DFT results

- Sr2ZnS3 [Pnma]: MPB, on r²SCAN+rVV10 with the gap of HSE06 shortest wavelength with anomalous dispersion in a waveguide 692 nm
- chalcopyrite MgSnAs2 [I-42d]: r²SCAN+rVV10 lattice thermal conductivity along the a axis at room temperature from the Boltzmann transport equation with r2SCAN 12.88 W/m·K, lattice thermal cond. κ_latt ∥ b (T = 300 K, r2SCAN, Boltzmann eq.) 12.88 W/m·K, lattice thermal conductivity κ_L in the c direction at room temperature from the phonon BTE with the r2SCAN functional 13.44 W/m·K, Λ at κ_cum/κ_L = 0.5 (r2SCAN phonon BTE, 300 K) 278.0 nm, r2SCAN-BTE orientationally averaged lattice thermal conductivity at room temperature in the isotopically pure limit 13.32 W/m·K, Γ_4ph/Γ_total of heat-carrying phonons at room temperature (r2SCAN, BTE) 10.7 %
- Y3C [R-3m]: rev-vdW-DF2 density ρ 4.64 g cm⁻³, energy above the convex hull of competing phases 60 meV atom⁻¹, DOS(E_F) 1.10 per eV per atom
- Ti2AlC MAX phase [P63/mmc]: r2SCAN meta-GGA Drude plasma frequency calculated with r2SCAN 3.95 eV, r2SCAN square-wire resistivity ρ (w = 8 nm, T = 300 K) 16.8 micro-ohm cm, electrical resistivity due to phonon scattering at 77 K, calculated with Ziman's formula and the r2SCAN functional 0.66 micro-ohm cm, Drude mean free time of electrons at room temperature from the r2SCAN functional 28.1 fs, r2SCAN relative temperature coefficient of the electron-phonon resistivity, d(ln ρ)/dT, at room temperature 0.449 % per K, maximum-to-minimum directional resistivity ratio from the r²SCAN functional 3.95
- K2CuNbSe4 [Fddd]: r2SCAN meta-GGA r2SCAN Boltzmann-transport lattice thermal conductivity κ_l along the best-conducting direction at room temperature 0.85 W/m·K
- Nb2MoRu [Fm-3m]: r2SCAN meta-GGA volume 16.2 Å^3/atom
- Hf2ZrN4 [Pnma]: r2SCAN meta-GGA B_0 216 GPa
- TiTa4W3 [Pmmm]: Meep, on r²SCAN extinction ratio of the wire-grid polariser at a wavelength of 365 nm 36.4 dB, transmittance of the wire-grid polariser at a wavelength of 365 nm 64 %